First-principles data

Ba2Hf2ZrO8 (space group C2/m, no. 12) by DSH => calculated band gap 7.04 eV
MgZn2Te3 (space group C222_1, no. 20), (110) facet, 17.7 Å slab by DFT-PBEsol => calculated band gap 1.74 eV
ordered K0.5Li0.5CuBr2 (space group I222, no. 23), (001) facet, 4.2 Å slab by HSE12s => calculated band gap 4.39 eV
LaGa3Al (space group I4mm, no. 107), (100) facet, 4.5 Å slab by r2SCAN+SOC => calculated band gap 0.00 eV
ReSeTe (space group P-1, no. 2), sheet, 1 monolayer by HSE06+D3 => calculated band gap 1.71 eV
La2Ni2Ga (space group C2/c, no. 15) by HSE12 => calculated band gap 0.00 eV
Hg4TeSO8 (space group P2, no. 3), sheet, 1 monolayer by HSE06@PBE => calculated band gap 3.72 eV
ordered Ga0.25Al0.75P0.5As0.5 (space group P3m1, no. 156), (11-20) facet, 7.9 Å slab by DFT-HSE06 => calculated band gap 2.41 eV
CoAuIn3 (space group P3m1), (11-20) surface, 6.7 Å film by HISS => calculated band gap 0.00 eV
TaNi5 (space group C2/m), (100) surface, 15.2 Å film by HSE12s => calculated band gap 0.00 eV
MgLaPd2Ge2 (space group P-3m1, no. 164), (10-10) facet, 11.2 Å slab by v2-sregTM => calculated band gap 0.00 eV
LaAlGe2 (space group Cmcm, no. 63), (001) facet, 7.1 Å slab by BEEF-vdW => calculated band gap 0.00 eV
Cu3NiTe2Se2 (space group Cmm2) by TM => calculated band gap 0.00 eV
CeTi2O6 (space group P-31m), (11-20) surface, 10.1 Å film by DFT-HSE06 => calculated band gap 3.73 eV; vs experimental value: bulk CeTi2O6 (C2/m): band gap 2.7 eV
LiCdPSe4 (space group I-4), (100) surface, 9.3 Å film by HISS+SOC => calculated band gap 3.34 eV
Co4PtNi2 (space group R3m, no. 160), (11-20) facet, 6.4 Å slab by DFT-PBEsol (remark: doubtful: the cell isn't fully relaxed) => calculated band gap 0.00 eV
Nb6SnPb (space group Pm-3, no. 200) by DFT-PBEsol => calculated band gap 0.00 eV
Sc2ZnGa, (110) film, about 9 Å thick, with In for the outermost Ga by DFT-PBEsol => calculated band gap 0.00 eV
BeZnTe2 (space group I-42d, no. 122), (110) facet, 8.3 Å slab by DFT-HSE06 => calculated band gap 2.80 eV
PdCu3Ga3 (space group P6_3/m, no. 176), (0001) facet, 10.4 Å slab by OFR2 => calculated band gap 0.00 eV
ordered LaCuAl1.5Ga1.5 (space group C2, no. 5) by DFT-HSE06 => calculated band gap 0.00 eV
La4RuIr (space group Cmmm, no. 65), (100) facet, 4.7 Å slab by DFT-HSE06 => calculated band gap 0.00 eV
GaScAlN2P (space group Cm, no. 8) by revM06 => calculated band gap 3.28 eV
CsBr3 (space group R-3m, no. 166), (11-20) facet, 12.8 Å slab by HISS+SOC => calculated band gap 3.55 eV